DFT results

1. V8GaC4 (P-1), neutral V vacancy (site 4 of 4), 26-atom cell: LDA density of states within about 0.4 eV of the Fermi energy 0.747 states/eV per atom
2. BiSbAs2 (R3m), Mg substituting for Sb (Mg_Sb), 1 in 7: r2SCAN+D3(BJ) density of states within about 0.4 eV of the Fermi energy 0.147 states/eV per atom